formula, symmetry, case, functional, result, measured
monoclinic K2Ag2Ca3Br10, "C2/m, no. 12", -, r2SCAN meta-GGA, density ρ 3.87 g cm⁻³; energy relative to competing phases 16 meV atom⁻¹; cohesive energy (E_coh) 3.39 eV per atom, -
cubic AcTe, "Fm-3m, no. 225", -, r2SCAN meta-GGA, density ρ 7.82 g cm⁻³; energy relative to competing phases -87 meV atom⁻¹; cohesive energy (E_coh) 4.66 eV per atom; DOS at EF 0.63 per eV per atom, -
monoclinic BaCa3Au4, "P2/c, no. 13", -, DFT (PBE), density ρ 7.77 g cm⁻³; energy relative to competing phases 25 meV atom⁻¹; cohesive energy (E_coh) 3.24 eV per atom; DOS at EF 0.58 per eV per atom, -
orthorhombic PtIrCl8, "C222, no. 21", spin-restricted, r2SCAN+rVV10, density ρ 4.68 g cm⁻³; cohesive energy (E_coh) 3.06 eV per atom, -
Zr2CuGe4, Cmcm, -, r2SCAN meta-GGA, density ρ 7.39 g cm⁻³; energy relative to competing phases -5 meV atom⁻¹; cohesive energy (E_coh) 4.96 eV per atom; DOS at EF 0.27 per eV per atom, -
PdTh2N2, I4/mmm, -, r2SCAN meta-GGA, density ρ 9.79 g cm⁻³; energy relative to competing phases 88 meV atom⁻¹; cohesive energy (E_coh) 6.60 eV per atom, -
LaB3O6, Pca21, -, r2SCAN meta-GGA, density ρ 4.96 g cm⁻³; energy relative to competing phases 1 meV atom⁻¹; cohesive energy (E_coh) 6.94 eV per atom, "LaB3O6 (C2/c): density 4.2 g/cm³ (single crystal, X-ray density, X-ray diffraction)"
Y2Ru5B4, Fmmm, -, r2SCAN meta-GGA, density ρ 8.04 g cm⁻³; energy relative to competing phases 24 meV atom⁻¹; cohesive energy (E_coh) 6.40 eV per atom; DOS at EF 0.61 per eV per atom, -
rocksalt lanthanum monoantimonide, -, -, DFT (PBE), density ρ 6.16 g cm⁻³; energy relative to competing phases -217 meV atom⁻¹; cohesive energy (E_coh) 4.74 eV per atom; DOS at EF 0.12 per eV per atom, cohesive energy 913 kJ/mol (heats of formation)
orthorhombic Na2MgCl4, "Pbam, no. 55", -, r2SCAN meta-GGA, density ρ 2.27 g cm⁻³; energy relative to competing phases 8 meV atom⁻¹; cohesive energy (E_coh) 3.42 eV per atom, -
triclinic Mo2O5Cl2, "P-1, no. 2", -, r2SCAN+D4, density ρ 3.67 g cm⁻³; energy relative to competing phases 37 meV atom⁻¹, -
monoclinic ZrAs2O7 (zirconium pyroarsenate), "P21/c, no. 14", -, r2SCAN meta-GGA, density ρ 3.66 g cm⁻³; energy relative to competing phases -30 meV atom⁻¹; cohesive energy (E_coh) 5.18 eV per atom, -
Be, Im-3m, -, r2SCAN meta-GGA, density ρ 1.92 g cm⁻³; energy relative to competing phases 99 meV atom⁻¹; cohesive energy (E_coh) 3.70 eV per atom; DOS at EF 0.11 per eV per atom, "density 1.806 g/cm³ (bcc, 1523 K); Be (hcp, P63/mmc): cohesive energy 3.32 eV per atom"
orthorhombic Er2Rh2Pb, "Cmmm, no. 65", spin-restricted, r2SCAN meta-GGA, density ρ 11.35 g cm⁻³; DOS at EF 0.573 per eV per atom, -
rhombohedral SrTbAl4, "R-3m, no. 166", -, r2SCAN meta-GGA, density ρ 4.54 g cm⁻³; energy relative to competing phases 18 meV atom⁻¹; DOS at EF 0.41 per eV per atom, -
NiPdO4, P2/m, -, r2SCAN+rVV10, density ρ 5.98 g cm⁻³; cohesive energy (E_coh) 4.13 eV per atom, -
rhombohedral Ba3Al2Si2H2, "R-3m, no. 166", -, r2SCAN+rVV10, density ρ 3.87 g cm⁻³; cohesive energy (E_coh) 3.68 eV per atom; DOS at EF 0.358 per eV per atom, -
trigonal SrHgCdF6, "P3m1, no. 156", -, r2SCAN meta-GGA, density ρ 6.57 g cm⁻³; energy relative to competing phases 12 meV atom⁻¹; cohesive energy (E_coh) 3.73 eV per atom, -
monoclinic BaPb2O5, "C2/c, no. 15", -, r2SCAN+rVV10, density ρ 7.83 g cm⁻³; energy relative to competing phases 81 meV atom⁻¹; cohesive energy (E_coh) 4.38 eV per atom, -
CsPaO3, R-3, -, r2SCAN+rVV10, density ρ 6.40 g cm⁻³; energy relative to competing phases 66 meV atom⁻¹; cohesive energy (E_coh) 6.53 eV per atom, -
Eu3O4Br, P4/mmm, -, r2SCAN meta-GGA, density ρ 6.94 g cm⁻³; cohesive energy (E_coh) 5.31 eV per atom, Eu3O4Br (phase not stated): density 6.799 g/cm³ (orthorhombic)
Li2BaCaH6, R3, -, r2SCAN meta-GGA, density ρ 2.87 g cm⁻³; cohesive energy (E_coh) 2.70 eV per atom, -
tetragonal BaAuGa3, "I4mm, no. 107", -, r2SCAN meta-GGA, density ρ 7.98 g cm⁻³; cohesive energy (E_coh) 3.38 eV per atom; DOS at EF 0.40 per eV per atom, -
orthorhombic Mg2Si (dimagnesium silicide), "Pnma, no. 62", -, r2SCAN meta-GGA, density ρ 2.17 g cm⁻³; energy relative to competing phases 89 meV atom⁻¹; cohesive energy (E_coh) 2.81 eV per atom; DOS at EF 0.12 per eV per atom, Mg2Si (Fm-3m): density 1.98 g/cm³ (300 K)